Simulation summary

PBEsol (partly with r²SCAN force constants) + T-matrix and Boltzmann transport gives N on a lattice site in cubic diamond (C) (defects of charge +1, ignoring scattering from mobile carriers) (remark: the same calculation in r2SCAN missed its lab check on dopants that give free carriers) a critical defect density nc for a 10% loss of lattice thermal conductivity (LTC) at 300 K of 3.9e+19 cm⁻³.
r²SCAN + T-matrix and Boltzmann transport predicts that O-site As in rock-salt MgO (defects of charge -1, ignoring scattering from mobile carriers) (remark: this method missed its lab check on dopants that give free carriers; the defect's scattering is probably a little low) has a critical defect density nc for a 10% loss of lattice thermal conductivity (LTC) at 300 K of 1.5e+19 cm⁻³ and a critical defect density nc for a 50% loss of lattice thermal conductivity (LTC) at 300 K of 2.6e+20 cm⁻³.
r²SCAN + T-matrix and Boltzmann transport predicts that Al-site Sb in wurtzite AlN (direction-averaged value for charge-neutral defects) (remark: this method missed its lab check) has a critical defect density nc for a 10% loss of lattice thermal conductivity (LTC) at 300 K of 1.6e+18 cm⁻³ and a critical defect density nc for a 50% loss of lattice thermal conductivity (LTC) at 300 K of 3.1e+19 cm⁻³.
r²SCAN + T-matrix and Boltzmann transport gives Ga-site Al in GaSb-I (charge state q = 0) (remark: this method missed its lab check) a critical defect density nc for a 10% loss of lattice thermal conductivity (LTC) at 300 K of 9.6e+19 cm⁻³.
r²SCAN + T-matrix and Boltzmann transport predicts that Sn-site Sc in rutile SnO2 (q = -1, w/o free-carrier scattering, directional avg.) (remark: this method missed its lab check on dopants that give free carriers; the defect's scattering is probably a little low) has a critical defect density nc for a 10% loss of lattice thermal conductivity (LTC) at 300 K of 9e+19 cm⁻³.
HSE06 (partly with r²SCAN force constants) + T-matrix and Boltzmann transport predicts that Ga-site Co in zinc-blende GaP (q = -1, 3 unpaired spins, without phonon-carrier scattering) (remark: the same calculation in r2SCAN missed its lab check on dopants that give free carriers; the defect's scattering is probably a little low; leaves out scattering by the defect's spin or reorientation; the change in the bonds probably reaches beyond the atoms calculated) has a critical defect density nc for a 10% loss of lattice thermal conductivity (LTC) at 300 K of 4.1e+19 cm⁻³ and a critical defect density nc for a 50% loss of lattice thermal conductivity (LTC) at 300 K of 5.4e+20 cm⁻³.
r²SCAN + T-matrix and Boltzmann transport gives a vacancy on O's site in wurtzite ZnO in P63mc (charge +2, no free-carrier scattering, averaged over directions) (remark: this method missed its lab check on dopants that give free carriers; the defect's scattering is probably a little low; a lower structure may have been missed; this charge state may not be the stable one) a critical defect density nc for a 10% loss of lattice thermal conductivity (LTC) at 300 K of 8.3e+18 cm⁻³ and a critical defect density nc for a 50% loss of lattice thermal conductivity (LTC) at 300 K of 1.5e+20 cm⁻³.
HSE06 (partly with r²SCAN force constants) + T-matrix and Boltzmann transport predicts that interstitial Li in bixbyite In2O3 in Ia-3 (charge +1, no free-carrier scattering) (remark: the same calculation in r2SCAN missed its lab check on dopants that give free carriers; the defect's scattering is probably a little low) has a critical defect density nc for a 10% loss of lattice thermal conductivity (LTC) at 300 K of 1.9e+20 cm⁻³.
HSE06 (partly with r²SCAN force constants) + T-matrix and Boltzmann transport predicts that N-site Si in wurtzite GaN in P63mc (q = -1, w/o free-carrier scattering, directional avg.) (remark: the same calculation in r2SCAN missed its lab check on dopants that give free carriers; the defect's scattering is probably a little low; the change in the bonds probably reaches beyond the atoms calculated) has a critical defect density nc for a 10% loss of lattice thermal conductivity (LTC) at 300 K of 8.5e+18 cm⁻³ and a critical defect density nc for a 50% loss of lattice thermal conductivity (LTC) at 300 K of 1.3e+20 cm⁻³.
PBEsol (partly with r²SCAN force constants) + T-matrix and Boltzmann transport predicts that Ga-site Mg in ZnInGaO4 (zinc indium gallium oxide) in R3m (ordered approximant, -1 charged defect, excl. free-carrier scattering, directional avg.) (remark: the same calculation in r2SCAN missed its lab check on dopants that give free carriers; the defect's scattering is probably a little low; the real, disordered material conducts heat much less well) has a critical defect density nc for a 10% loss of lattice thermal conductivity (LTC) at 300 K of 3e+20 cm⁻³.
PBEsol (partly with r²SCAN force constants) + T-matrix and Boltzmann transport predicts that interstitial Al in diamond-cubic Ge in Fd-3m (charge +1, no free-carrier scattering) (remark: the same calculation in r2SCAN missed its lab check on dopants that give free carriers; from a small supercell, whose images affect the defect strongly; the host's gap nearly or wholly closes in this functional) has a critical defect density nc for a 10% loss of lattice thermal conductivity (LTC) at 300 K of 1.9e+19 cm⁻³ and a critical defect density nc for a 50% loss of lattice thermal conductivity (LTC) at 300 K of 3.7e+20 cm⁻³.
PBEsol (partly with r²SCAN force constants) + T-matrix and Boltzmann transport predicts that B-site Ni in c-BN (neutral defect with 3 unpaired electrons) (remark: the same calculation in r2SCAN missed its lab check; leaves out scattering by the defect's spin or reorientation; from a small supercell, whose images affect the defect strongly) has a critical defect density nc for a 10% loss of lattice thermal conductivity (LTC) at 300 K of 3.4e+18 cm⁻³ and a critical defect density nc for a 50% loss of lattice thermal conductivity (LTC) at 300 K of 6.8e+19 cm⁻³.
HSE06 (partly with r²SCAN force constants) + T-matrix and Boltzmann transport gives Ge-site Si in argutite (GeO2) (direction-averaged value for charge-neutral defects) (remark: the same calculation in r2SCAN missed its lab check) a critical defect density nc for a 10% loss of lattice thermal conductivity (LTC) at 300 K of 1.5e+20 cm⁻³.
PBEsol (partly with r²SCAN force constants) + T-matrix and Boltzmann transport predicts that Ge on In's site in zinc-blende InAs in F-43m (charge +1, no free-carrier scattering) (remark: the same calculation in r2SCAN missed its lab check on dopants that give free carriers; the defect's scattering is probably a little low; the host's gap nearly or wholly closes in this functional) has a critical defect density nc for a 10% loss of lattice thermal conductivity (LTC) at 300 K of 3.3e+19 cm⁻³ and a critical defect density nc for a 50% loss of lattice thermal conductivity (LTC) at 300 K of 7.6e+20 cm⁻³.
r²SCAN + T-matrix and Boltzmann transport gives Si-site Pd in 3C-SiC (defects of charge +2, ignoring scattering from mobile carriers) (remark: this method missed its lab check on dopants that give free carriers; the defect's scattering is probably a little low; may not be converged in the phonon mesh) a critical defect density nc for a 10% loss of lattice thermal conductivity (LTC) at 300 K of 2e+18 cm⁻³ and a critical defect density nc for a 50% loss of lattice thermal conductivity (LTC) at 300 K of 5.7e+19 cm⁻³.
HSE06 (partly with r²SCAN force constants) + T-matrix and Boltzmann transport gives Ga-site Cu in beta-Ga2O3 (octahedral Ga site, neutral, 2 unpaired electrons, averaged over directions) (remark: the same calculation in r2SCAN missed its lab check; leaves out scattering by the defect's spin or reorientation) a critical defect density nc for a 10% loss of lattice thermal conductivity (LTC) at 300 K of 5.8e+20 cm⁻³.
PBEsol (partly with r²SCAN force constants) + T-matrix and Boltzmann transport gives interstitial B in zinc-blende GaAs in F-43m (charge +1, no free-carrier scattering) (remark: the same calculation in r2SCAN missed its lab check on dopants that give free carriers; the defect's scattering is probably a little low; from a small supercell, whose images affect the defect strongly) a critical defect density nc for a 10% loss of lattice thermal conductivity (LTC) at 300 K of 5.8e+18 cm⁻³ and a critical defect density nc for a 50% loss of lattice thermal conductivity (LTC) at 300 K of 1.2e+20 cm⁻³.
r²SCAN + T-matrix and Boltzmann transport predicts that Ta on B's site in zinc-blende BP in F-43m (charge +2, Ta relaxed off the site, no free-carrier scattering) (remark: this method missed its lab check on dopants that give free carriers) has a critical defect density nc for a 10% loss of lattice thermal conductivity (LTC) at 300 K of 6.6e+17 cm⁻³ and a critical defect density nc for a 50% loss of lattice thermal conductivity (LTC) at 300 K of 1.5e+19 cm⁻³.
HSE06 (partly with r²SCAN force constants) + T-matrix and Boltzmann transport predicts that Al-site K in alpha-Al2O3 in R-3c (off-site K, q = -2, direction-averaged, carrier scattering not included) (remark: the same calculation in r2SCAN missed its lab check on dopants that give free carriers; the defect's scattering is probably a little low) has a critical defect density nc for a 10% loss of lattice thermal conductivity (LTC) at 300 K of 2.8e+19 cm⁻³ and a critical defect density nc for a 50% loss of lattice thermal conductivity (LTC) at 300 K of 4.9e+20 cm⁻³.
HSE06 (partly with r²SCAN force constants) + T-matrix and Boltzmann transport predicts that H on As's site in zinc-blende AlAs in F-43m (neutral, H relaxed off the site, like an interstitial beside a vacancy) (remark: the same calculation in r2SCAN missed its lab check) has a critical defect density nc for a 10% loss of lattice thermal conductivity (LTC) at 300 K of 2e+18 cm⁻³ and a critical defect density nc for a 50% loss of lattice thermal conductivity (LTC) at 300 K of 2.6e+19 cm⁻³.
PBEsol (partly with r²SCAN force constants) + T-matrix and Boltzmann transport predicts that Al in an interstitial position in c-Si (defects of charge +1, ignoring scattering from mobile carriers) (remark: the same calculation in r2SCAN missed its lab check on dopants that give free carriers; from a small supercell, whose images affect the defect strongly) has a critical defect density nc for a 10% loss of lattice thermal conductivity (LTC) at 300 K of 1.5e+19 cm⁻³ and a critical defect density nc for a 50% loss of lattice thermal conductivity (LTC) at 300 K of 3e+20 cm⁻³.
HSE06 (partly with r²SCAN force constants) + T-matrix and Boltzmann transport predicts that As on O's site in monoclinic HfO2 in P21/c (threefold O site, charge -1, As relaxed off the site, no free-carrier scattering, averaged over directions) (remark: the same calculation in r2SCAN missed its lab check on dopants that give free carriers; the defect's scattering is probably a little low; the host's anharmonic force constants fit less well than usual) has a critical defect density nc for a 10% loss of lattice thermal conductivity (LTC) at 300 K of 2.2e+19 cm⁻³ and a critical defect density nc for a 50% loss of lattice thermal conductivity (LTC) at 300 K of 3.7e+20 cm⁻³.
PBEsol (partly with r²SCAN force constants) + T-matrix and Boltzmann transport predicts that Be-site B in wurtzite BeO in P63mc (off-site B, q = -1, direction-averaged, carrier scattering not included) (remark: the same calculation in r2SCAN missed its lab check on dopants that give free carriers; the defect's scattering is probably a little low) has a critical defect density nc for a 10% loss of lattice thermal conductivity (LTC) at 300 K of 5.2e+18 cm⁻³ and a critical defect density nc for a 50% loss of lattice thermal conductivity (LTC) at 300 K of 5.8e+19 cm⁻³.
HSE06 (partly with r²SCAN force constants) + T-matrix and Boltzmann transport gives As on P's site in zinc-blende AlP in F-43m (neutral) (remark: the same calculation in r2SCAN missed its lab check) a critical defect density nc for a 10% loss of lattice thermal conductivity (LTC) at 300 K of 1.1e+19 cm⁻³ and a critical defect density nc for a 50% loss of lattice thermal conductivity (LTC) at 300 K of 1.7e+20 cm⁻³.
PBEsol (partly with r²SCAN force constants) + T-matrix and Boltzmann transport gives As-site S in cubic BAs (defects of charge +1, ignoring scattering from mobile carriers) (remark: the same calculation in r2SCAN missed its lab check on dopants that give free carriers) a critical defect density nc for a 10% loss of lattice thermal conductivity (LTC) at 300 K of 1.2e+18 cm⁻³ and a critical defect density nc for a 50% loss of lattice thermal conductivity (LTC) at 300 K of 1.4e+19 cm⁻³.
HSE06 (partly with r²SCAN force constants) + T-matrix and Boltzmann transport predicts that Sb-site N in B3 AlSb (charge state q = 0) (remark: the same calculation in r2SCAN missed its lab check) has a critical defect density nc for a 10% loss of lattice thermal conductivity (LTC) at 300 K of 2.6e+18 cm⁻³ and a critical defect density nc for a 50% loss of lattice thermal conductivity (LTC) at 300 K of 5e+19 cm⁻³.
HSE06 (partly with r²SCAN force constants) + T-matrix and Boltzmann transport gives Ta on Ge's site in zinc-blende GeSi in F-43m (ordered model, charge -1, 2 unpaired electrons, no free-carrier scattering) (remark: the same calculation in r2SCAN missed its lab check on dopants that give free carriers; leaves out scattering by the defect's spin or reorientation; from a small supercell, whose images affect the defect strongly; the real, disordered material conducts heat much less well) a critical defect density nc for a 10% loss of lattice thermal conductivity (LTC) at 300 K of 1.1e+18 cm⁻³ and a critical defect density nc for a 50% loss of lattice thermal conductivity (LTC) at 300 K of 2.5e+19 cm⁻³.